Computed values

hexagonal C2CuSbSc4 in P-6m2, no. 187, antimony-site arsenic, 1 in every 4 substituted | r2SCAN+SOC (remark: doubtful: it includes the strain energy of another functional's geometry) | substitution energy: -0.29 eV